Calculated properties

ordered Hf0.5Zr0.5O2 (Pc, monoclinic), Hf-site W neighboring a H interstitial defect, polar orthorhombic phase, Hf and Zr in alternate (001) planes, charge -1, C1 symmetry, local vibrational mode: the 2nd highest of 3 / r2SCAN / harmonic wavenumber 1485 cm-1 / harmonic wavenumber (D in place of the defect's H) 1062 cm-1
HfO2(001) (monoclinic, clean surface), ordered monolayer of the phosphonic acid C6H6F9O3P (R-PO(OH)2 → RPO3H* + H*, R = 1H,1H,2H,2H-perfluorohexyl, H* on a surface anion), molecular coverage 1.9 nm⁻², 1 per periodic cell / r²SCAN+rVV10 on rev-vdW-DF2 geometries (remark: not checked against measurements; the surface may rebuild to a lower form; protons moved, so the layer isn't quite the equation's product; includes a rearrangement of the surface) / reaction energy per molecule (from the uncoated surface and the gas, negative if favourable) -5.39 eV
C1 W2 (P-31m, trigonal), Mg diffusion by exchange with a vacancy, substitutional on the W site, paired with V_W / RPBE on r²SCAN geometries (remark: the same calculation in r2SCAN missed its lab check) / activation energy of diffusion at a fixed vacancy concentration 3.13 eV
a shorted capacitor of polar (Pca21) Hf0.5Zr0.5O2 (111) between Pt(111) electrodes, 10 cation planes thick, ordered alloy, fcc Pt strained to fit the film, abrupt single-domain model, polarization counted from cubic fluorite / r²SCAN+rVV10 (remark: this method missed its lab check; an electrode reconstructed; includes any change in the interface's bonding) / change in the electron barrier on polarization switching (pointing away from the electrode minus toward it) 0.03 eV / effective screening length 0.004 Å
Ru(C3H9O3P)4H2 in the solid state (where C3H9O3P has the SMILES string COP(OC)OC), molecular crystal, sp. gr. P-1, Z(primitive) = 6 / PBE0-D4//rev-vdW-DF2 (remark: the same calculation in rev-vdW-DF2 missed its lab check on differences between like compounds) / static sublimation energy (no vibrations) 133.3 kJ/mol / sublimation enthalpy at 298 K (estimated as the static energy minus 2RT) 128.3 kJ/mol / D4 dispersion part of the static sublimation energy 152.2 kJ/mol
β-ZrF4(-111), ligand transfer F* + In(CH3)3 → CH3* + InF(CH3)2, which hands CH3 to a top Zr atom (originally bonded to 6 F), 1.80 nm² cell / r²SCAN+rVV10 (remark: the saddle may be that of another motion) / zero-point correction to the transition-state energy (relative to the separated reactants) 0.01 eV
Si-rich a-SiN:H (13% H) containing one added Rh atom, charge state q = +1, arithmetic mean over cells / DD-PBE0 on r²SCAN geometries (remark: not checked against measurements; the glass is a bond-switching model; an electronic state is unsure; a lower path may be missing; the glass settles at the lowest site, which raises the barrier) / barrier to migrate 10 Å from its lowest site 3.13 eV
SiH3I(a) → SiH3(a) + I(a) on CoSi2(110)-Co/Si / harmonic transition-state theory on rev-vdW-DF2 (remark: this method missed its lab check on barriers; it probably has a faster way to split) / log10 of the forward rate constant in s⁻¹ (200 °C) 11.5 / log10 of the forward rate constant in s⁻¹ (300 °C) 11.7 / log10 of the forward rate constant in s⁻¹ (400 °C) 11.8 / log10 of the backward rate constant in s⁻¹ (300 °C, per site at unit coverages) 8.0 / log10 of the reaction probability per collision from the gas (300 °C) 0.0
gaseous Hmmp, name: 1-methoxy-2-methyl-2-propanol / binary-encounter-Bethe (BEB) theory on G0W0 levels//ωB97X-D3(BJ) (remark: not checked against measurements) / electron energy at the peak of the ionization cross section 80 eV
the reaction Ir(EtCp)(cod)* → Ir(EtCp)* + cod* on Ir(111) precovered with 5.6 CO per nm², 1.61 nm² cell, cod: 1,5-cyclooctadiene / rev-vdW-DF2 (remark: the barrier may be too high, as the path starts above the reactants' lowest state; DFT didn't follow the whole path) / Ir-C distance in the transition state (breaking bond) 2.30 Å / magnitude of the transition state's imaginary frequency (rigid slab) 151 cm-1 / net Bader charge on the adsorbate in the transition state 0.68 e / zero-point correction to the forward barrier -0.18 eV
α-quartz SiO2(10-10) with 7.6 vicinal silanols per nm², reaction O-H* + InMe3 → O-InMe2* + CH4 (first ligand exchange), 1.31 nm² cell / r²SCAN+rVV10 / length of the new In-O bond in the product 2.14 Å
bare θ-TaN(0001), ending in Ta, N atom (in C2H6N; bonded to 2 C, and to 3 Ta of the surface) of reacted SiMe2(NMe2)2 (split into C4H12NSi (on Ta) and C2H6N (on Ta)), coverage = 1.12/nm2 / r²SCAN ΔSCF on r²SCAN+rVV10 geometries (remark: its lab check passed, but had no case like this; the surface is metastable, as it has a lower form; other products may be lower) / core-level N 1s binding energy (from the Fermi level, calibrated to one measured line) 399.37 eV / core-level N 1s binding-energy shift (relative to the substrate's own line) 1.47 eV / initial-state part of the N 1s shift (relative to the substrate's own line) 1.22 eV / final-state (screening) part of the N 1s shift (relative to the substrate's own line) 0.25 eV
slab of Si(110) whose top-layer atoms are each capped with one H, etch step (*Si)(*SiH)2Si• + C2F6(g) → (*Si)(*SiH)2SiF + CF3(CF2)(g) (the dangling bond taking F from C2F6), A_cell = 1.25 nm² / RPBE//r²SCAN+rVV10 (remark: r2SCAN+rVV10 missed its lab check on barriers; semilocal DFT tends to lower or remove radicals' barriers) / activation barrier (from the adsorbed state) 1.07 eV / transition-state energy (relative to the separated reactants) 1.12 eV / reverse barrier (from the adsorbed products) 1.49 eV / overall barrier (largest rise from any state to a later one, desorption included) 1.12 eV
β-Ga2O3 (C2/m, monoclinic), Ga-site Be neighboring Ga-site Si, charge state 0, 4-fold coordinated Ga site, C1 symmetry / r2SCAN / mean distance from Si to 4 O neighbours (for the defect's Si) 1.657 Å / mean distance from Be to 2 O neighbours (for the defect's Be) 1.657 Å / net spin moment 0 μB
polar Pca2₁ ZrO2 with cation-site fractions of 3.12% Mg and 6.25% Nb, zero external stress, single Zr29Nb2MgO64 SQS cell, concerted ferroelectric switching via tetragonal geometry / LDA (remark: not checked against measurements) / switching barrier 35.3 meV per formula unit / energy of the reversed state relative to the start, with the dopants left in place -0.3 meV per formula unit / spontaneous polarization (half the charge switched along c) 56.6 μC/cm²
amorphous gallium-zinc oxide (5:1 Ga:Zn), Ga atom (bonded to 4 O; 3.26 Å from the defect) at interstitial H (charge +1; as a hydroxyl; nearest metals Ga at 2.3 Å, Ga at 2.3 Å, Ga at 2.5 Å, Ga at 3.3 Å and Ga at 3.3 Å) / r2SCAN (remark: such values missed their lab check; a learned potential made the glass) / quadrupole coupling C_Q of ⁷¹Ga -16.2 MHz / field-gradient asymmetry η 0.80
Al1 Sc1 (Pm-3m, cubic), Mn diffusion by exchange with a vacancy, substitutional on the Al site, paired with V_Al / PBEsol on r²SCAN geometries (remark: the same calculation in r2SCAN missed its lab check; the whole cell distorts, so it may depend on the cell's size; an upper bound) / activation energy of diffusion at a fixed vacancy concentration 2.76 eV
Rh (fcc) sigma-9 (114)[1-10] symmetric tilt boundary containing Ag, solute concentration at the boundary of 1 atom/1.23 nm² / PBEsol (remark: only its sign in r2SCAN was checked against measurements; the fracture surfaces are metastable) / Rice-Wang change in the work of separation per solute atom (negative if embrittling) (solute at its most stable site on either fracture surface) -0.82 eV
rhombohedrally stacked bilayer MoSi2N4 (AbBcBbA–BcCaCcB), -4% equibiaxial strain, bottom-up stacking notation, uppercase anions / LDA (remark: not checked against measurements) / valence band maximum relative to the vacuum above -6.075 eV / conduction band minimum relative to the vacuum above -3.449 eV
ligand-exchange pathway from TaF5 + SiCl(CH3)3 to TaClF4 + SiF(CH3)3 in the gas phase / PW6B95-D3(BJ)//ωB97X-D3(BJ) (remark: not checked against measurements) / activation enthalpy at 298 K (from separated reactants, singlet path) 23.9 kJ/mol
cyclo[CCH(O)CHCHCH](ads) + O(ads) → cyclo[C(O)CCHCHCH](ads) + OH(ads) on Cu(111) / optB88-vdW//rev-vdW-DF2 (remark: the same calculation in rev-vdW-DF2 missed its lab check) / activation barrier from the separately adsorbed reactants 0.62 eV
zinc blende ZnS with Cd on 16.7% of the cation sites, stress-free, one quasi-random Zn40Cd8S48 cell / LDA (remark: not checked against measurements) / lattice constant a 5.371 Å
zincblende Si0.5Ge0.5, Si-site Mn, an ordered alloy, charge 0, spin 3/2, about C3v symmetry, nucleus: Si with 4 Ge at 2.40 Å, 7.84 Å from the atom with the most spin, mean of 6 alike / HSE06 (remark: may be spin-contaminated; sensitive to the k-mesh; the isotropic part lacks core polarization) / isotropic ²⁹Si hyperfine coupling a 1.01 MHz / axial ²⁹Si hyperfine coupling b (A∥ = a + 2b) 0.61 MHz
3C-SiC, Si-site Fe, 3C polytype, charge +1, spin 1/2, about D2d symmetry, nucleus: Fe with 4 C at 1.89 to 1.90 Å, part of the defect and with the most spin / PBEsol on HSE06 geometries (remark: the ground state is unsure; may be spin-contaminated; not a gapped ground state in this method) / net spin on the atom (in its Voronoi cell) 0.930 electrons
ligand-exchange pathway from MoOF4 + BCl3 to MoOClF3 + BCl2F in the gas phase / ωB97X-D3(BJ) / Mo-F distance (reacting bond in the first reactant) 1.84 Å / Mo-F Mayer bond order (reacting bond in the first reactant) 0.90 / Hirshfeld charge on the Mo in the first reactant 1.13 e / B-Cl distance (reacting bond in the second reactant) 1.74 Å / B-Cl Mayer bond order (reacting bond in the second reactant) 1.33 / Hirshfeld charge on the B in the second reactant 0.16 e
zincblende CdS, Cd-site Ca, each chemical potential set to the energy per atom of the pure element / HSE06 (remark: not checked against measurements) / formation energy with Fermi level in mid gap -2.39 eV / most stable charge with Fermi level in mid gap 0.00 e / formation energy with Fermi level at valence band top (charge 0) -2.39 eV
GaSb (F-43m), interstitial F at the Ga core of the 90° Shockley partial, Burgers vector 1/6⟨112⟩, line along ⟨110⟩, glide plane (111), core structure: glide set, with the double-period reconstruction, one defect per 17.3 Å of line / HSE06 on r²SCAN geometries (remark: the same calculation in r2SCAN missed its lab check in Si; depends on the cell, as carriers may sit on the other dislocation; an electronic state is unsure) / binding energy to the dislocation (positive if they attract, Fermi level 0.1 eV above the valence band) 0.06 eV / binding energy to the dislocation (positive if they attract, Fermi level 0.68 eV above the valence band) 0.13 eV
gas-phase reaction Ru(cyclo[CHCHCHCHN])(EtCp) + Si(NH2)4 → Ru(cyclo[CHCHCHCHN])(NHSi(NH2)3) + EtCpH, second reactant: a molecular model of an amino group; surface modeled: silicon nitride; EtCpH: 1-ethylcyclopentadiene / PW6B95-D3(BJ)//ωB97X-D3(BJ) (remark: not checked against measurements; the new group bends back onto the metal, which a surface may not allow) / reaction enthalpy at 298 K 200.9 kJ/mol
amorphous indium-gallium oxide (1:5 In:Ga), O atom (neighbours Ga at 1.89 Å (which has 4 O), Ga at 1.92 Å (4 O), Ga at 1.94 Å (4 O)), no defects, quench #4, broadening = 1 eV, energy calibrated to expt. ZnO peak / r²SCAN with half a core hole (remark: not checked against measurements; a learned potential made the glass) / peak cross-section of the O K-edge absorption (1st of 2 peaks) 1.22 Mb / peak cross-section of the O K-edge absorption (2nd of 2 peaks) 1.09 Mb
the reaction TaCl* → Ta* + Cl* on Si-terminated TaSi2(10-12) precovered with 15.7 Si per nm², 1.53 nm² cell / rev-vdW-DF2 (remark: this method missed its lab check on clean surfaces' barriers; an adsorbed state may be short-lived; the layer has a lower arrangement that the search missed; the surface itself rearranges; the layer rearranges into a higher form than its reference, and a lower one may exist; the layer is metastable; only an estimate, as no saddle converged) / activation barrier from the adsorbed reactant 0.93 eV
InAs (F-43m), in biaxial tension in (111), equal strains in the plane, free along its normal / r2SCAN / distance between the In-As neighbours that the load stretches most (at 0% biaxial strain) 2.646 Å / distance between the In-As neighbours that the load stretches most (at 0.8% biaxial strain) 2.658 Å / distance between the In-As neighbours that the load stretches most (at 2% biaxial strain) 2.679 Å / distance between the In-As neighbours that the load stretches most (at 4% biaxial strain) 2.715 Å / distance between the In-As neighbours that the load stretches most (at 6% biaxial strain) 2.752 Å / distance between the In-As neighbours that the load stretches most (at 8% biaxial strain) 2.792 Å
[TiF2(OH)2(H2O)2](aq) + e⁻ ⇌ [TiF2(OH)2(H2O)2]⁻(aq) / PBE0-D3(BJ)/SMD//B3LYP-D4 with no outer waters and a literature proton hydration energy (remark: the same calculation in ωB97M-V/SMD missed its lab check; the method's mean absolute error on like measurements is 0.38 V) / standard reduction potential vs SHE -1.06 V